Calculated properties

CdSnAs₂ (P3m1) was studied in r2SCAN+rVV10 (remark: with most of the surface rearranged), where its surface energy weighted by Wulff facet area fractions equals 0.51 J/m², its proportion of the equilibrium particle surface occupied by the dominant facet type equals 26 %, its Wulff shape flatness equals 1.03, its elongation of the equilibrium crystal habit equals 1, its particle sphericity from the Wulff construction equals 0.93 and its E_f of a 5 nm nanoparticle equals 0.017 eV per atom. Within r2SCAN meta-GGA, Cs2KCu44Ag6 (P-3m1) is found to have a surface energy weighted by Wulff facet area fractions of 0.23 J/m², a proportion of the equilibrium particle surface occupied by the dominant facet type of 85 %, a Wulff shape flatness of 10.53, an elongation of the equilibrium crystal habit of 1 and a particle sphericity from the Wulff construction of 0.42. Within r2SCAN meta-GGA, Ba4Hf3O10 (I4/mmm) is found to have a surface energy weighted by Wulff facet area fractions of 0.89 J/m², a proportion of the equilibrium particle surface occupied by the dominant facet type of 50 %, a Wulff shape flatness of 1.88, an elongation of the equilibrium crystal habit of 1, a particle sphericity from the Wulff construction of 0.82 and an E_f of a 5 nm nanoparticle of -3.434 eV per atom. Nb₃Bi (P4/nmm) was studied in r2SCAN meta-GGA, where its surface energy weighted by Wulff facet area fractions equals 0.28 J/m², its proportion of the equilibrium particle surface occupied by the dominant facet type equals 86 %, its Wulff shape flatness equals 11.39, its elongation of the equilibrium crystal habit equals 1 and its particle sphericity from the Wulff construction equals 0.41. Within r2SCAN+rVV10, KRhSb (P4/nmm) is found to have a surface energy weighted by Wulff facet area fractions of 0.31 J/m², a proportion of the equilibrium particle surface occupied by the dominant facet type of 57 %, a Wulff shape flatness of 3.08, an elongation of the equilibrium crystal habit of 1, a particle sphericity from the Wulff construction of 0.74 and an E_f of a 5 nm nanoparticle of -0.376 eV per atom. Within r2SCAN+rVV10, Sr7Zn5Si5 (P-6m2) is found to have a surface energy weighted by Wulff facet area fractions of 0.79 J/m², a proportion of the equilibrium particle surface occupied by the dominant facet type of 45 %, a Wulff shape flatness of 1.71, an elongation of the equilibrium crystal habit of 1, a particle sphericity from the Wulff construction of 0.88 and an E_f of a 5 nm nanoparticle of -0.275 eV per atom. CaZnF₄ (I4₁/a) was studied in r2SCAN+rVV10, where its surface energy weighted by Wulff facet area fractions equals 0.75 J/m², its proportion of the equilibrium particle surface occupied by the dominant facet type equals 38 %, its Wulff shape flatness equals 1.05, its elongation of the equilibrium crystal habit equals 1, its particle sphericity from the Wulff construction equals 0.94 and its E_f of a 5 nm nanoparticle equals -3.367 eV per atom. TlGd₂CuO₄ (P3̄m1) was studied in r2SCAN+U+rVV10, where its surface energy weighted by Wulff facet area fractions equals 0.52 J/m², its proportion of the equilibrium particle surface occupied by the dominant facet type equals 55 %, its Wulff shape flatness equals 2.84, its elongation of the equilibrium crystal habit equals 1, its particle sphericity from the Wulff construction equals 0.74 and its E_f of a 5 nm nanoparticle equals -2.466 eV per atom. LiReO4 (Cmcm) was studied in r2SCAN meta-GGA, where its surface energy weighted by Wulff facet area fractions equals 0.21 J/m², its proportion of the equilibrium particle surface occupied by the dominant facet type equals 41 %, its Wulff shape flatness equals 1.5, its elongation of the equilibrium crystal habit equals 1.16, its particle sphericity from the Wulff construction equals 0.89 and its E_f of a 5 nm nanoparticle equals -1.962 eV per atom. Within r2SCAN meta-GGA, Ga₂GeO₅ (P6̄) is found to have a surface energy weighted by Wulff facet area fractions of 0.64 J/m², a proportion of the equilibrium particle surface occupied by the dominant facet type of 78 %, a Wulff shape flatness of 1, an elongation of the equilibrium crystal habit of 3.29, a particle sphericity from the Wulff construction of 0.79 and an E_f of a 5 nm nanoparticle of -1.839 eV per atom. Within r2SCAN+rVV10, alpha-MoO₃ (Pnma) is found to have a surface energy weighted by Wulff facet area fractions of 0.36 J/m², a proportion of the equilibrium particle surface occupied by the dominant facet type of 54 %, a Wulff shape flatness of 2.44, an elongation of the equilibrium crystal habit of 1, a particle sphericity from the Wulff construction of 0.75 and an E_f of a 5 nm nanoparticle of -2.026 eV per atom. Rb₂LaSb₄O₁₂F (C2/m) was studied in r2SCAN+rVV10 (remark: with most of the surface rearranged), where its surface energy weighted by Wulff facet area fractions equals 0.47 J/m², its proportion of the equilibrium particle surface occupied by the dominant facet type equals 63 %, its Wulff shape flatness equals 3.55, its elongation of the equilibrium crystal habit equals 1.08, its particle sphericity from the Wulff construction equals 0.70 and its E_f of a 5 nm nanoparticle equals -1.985 eV per atom. Within r2SCAN meta-GGA, Ra₄TiO₆ (I4/mmm) is found to have a surface energy weighted by Wulff facet area fractions of 0.46 J/m², a proportion of the equilibrium particle surface occupied by the dominant facet type of 48 %, a Wulff shape flatness of 1.76, an elongation of the equilibrium crystal habit of 1, a particle sphericity from the Wulff construction of 0.81 and an E_f of a 5 nm nanoparticle of -2.830 eV per atom. CdNi₁₂O₆(OH)₁₀F₄ (C2/m) was studied in r2SCAN+U, where its surface energy weighted by Wulff facet area fractions equals 0.50 J/m², its proportion of the equilibrium particle surface occupied by the dominant facet type equals 34 %, its Wulff shape flatness equals 1.22, its elongation of the equilibrium crystal habit equals 2.65 and its E_f of a 5 nm nanoparticle equals -1.308 eV per atom. Within r2SCAN meta-GGA, CsMg4B3N6 (P-1) is found to have a surface energy weighted by Wulff facet area fractions of 0.28 J/m², a proportion of the equilibrium particle surface occupied by the dominant facet type of 77 %, a Wulff shape flatness of 6.35, an elongation of the equilibrium crystal habit of 1.23, a particle sphericity from the Wulff construction of 0.52 and an E_f of a 5 nm nanoparticle of -0.952 eV per atom. Li₆Ca₂PbO₆ (R3̄) was studied in r2SCAN meta-GGA, where its surface energy weighted by Wulff facet area fractions equals 0.49 J/m², its proportion of the equilibrium particle surface occupied by the dominant facet type equals 95 %, its Wulff shape flatness equals 1, its elongation of the equilibrium crystal habit equals 1.23, its particle sphericity from the Wulff construction equals 0.82 and its E_f of a 5 nm nanoparticle equals -2.086 eV per atom.